Calculated properties

Within r2SCAN, an additional H atom in a-Ta75Si25 (one structural model, energetically preferred site, distances to Ta: 1.96, 1.97, 1.98, 2.09 Å) (remark: a learned potential made the glass) is found to have an ω_min of the three H vibrational modes in the frozen-host approximation of 970 cm^-1, a H vibrational frequency (host atoms fixed, middle of three modes) of 1207 cm^-1 and a ν_max of the three H modes (host fixed) of 1271 cm^-1.
Within rev-vdW-DF2, the transition state for H diffusion into Pt(111) (adsorbed H at 10.6 nm⁻² (5/cell), least-bound atom only, rest left on the surface, connecting its best site in the top 2.15 Å with its best site 2.15–4.3 Å into the slab) is found to have a frozen-host vibration frequency of the hydrogen atom for the softer of its two modes transverse to the path of 1337 cm^-1 and a higher of the two H vibrational frequencies perpendicular to the path (host atoms fixed) of 1346 cm^-1.
Within rev-vdW-DF2, subsurface interstitial H under the W(100) surface (1.2 H atoms/nm², most stable site 2.15 to 4.3 Å deep) is found to have a H vib. freq. (fixed host, min. of 3 modes) of 1123 cm^-1, a middle of the three vibrational frequencies of H (host atoms fixed) of 1436 cm^-1 and a H local vibrational mode (LVM) frequency, highest of three, host frozen of 1603 cm^-1.